{"compound": "amorphous Si3N4 with 4.3×10¹⁴ cm⁻² NH2 and 4.3×10¹⁴ cm⁻² NH", "system": "reaction N-[C6H12BO2]* + MoCl5 → N-MoCl4* + [C6H12BO2]Cl at a full inhibitor layer of pinacolborane (bound by HBpin + H* → BC6H12O2* + H2; 1.7 per nm²), supercell area of 1.16 nm²", "method": "r2SCAN+rVV10", "remark": "one patch of a glass that a learned potential made; the slab has a lower form", "reacting B-Cl distance at the transition state [Å]": 1.87, "reacting Mo-N distance at the transition state [Å]": 2.05, "reacting B-N distance at the transition state [Å]": 1.95, "reacting Mo-Cl distance at the transition state [Å]": 4.09}